At the DFT (PBE) level, Hg₇S₆Se (R3m) (with the lattice vectors of Cd₇S₆Se) shows an avg. NN distance rNN of 2.574 Å and an average nearest-neighbor distance at the 4-coordinate Hg site of 2.586 Å.

At the DFT (PBE) level, Ni₅AuSn₂ (Amm2) (pressurized to 5 GPa) shows a density of states within about 0.2 eV of the Fermi energy of 0.564 states/eV per atom.

As measured, unstrained ZnSe (F-43m) has a static permittivity of 9.1 (clamped). According to DFT (PBEsol), zinc monoselenide (ZnSe) (P6₃mc) (with the lattice vectors of ZnS) has an ε(0) of 8.6.

According to MACE-MPA-0 (machine-learned potential), VNbN (P3m1) has a C44 of 28.84 GPa, an isotropic Poisson ratio (VRH) of 0.405, an isotropic aggregate VP of 6.401 km s⁻¹, a transverse sound velocity vt of the polycrystalline aggregate of 2.555 km s⁻¹ and a θD from the mean sound velocity of 375.9 K.

According to hybrid DFT (HSE06), a 2D sheet of Sn₂SSe₃ (remark: doubtful) has an electron affinity χ of 4.95 eV.

According to PET-OMat-S (machine-learned potential), Ta₅C₂N₃ (R3̄m) has a minimum optical phonon frequency ω_min at the Γ point (imaginary modes negative) of 52.48 cm⁻¹.

According to GLLB-SC, Ga₃AlPAs₃ (Amm2) has a computed electronic band gap of 1.36 eV.

At the r2SCAN0 level, Pb₂TiSnO₆ (Pmm2) (+1.5% equibiaxial strain in (010), other strain components zero) shows a computed electronic band gap of 3.97 eV.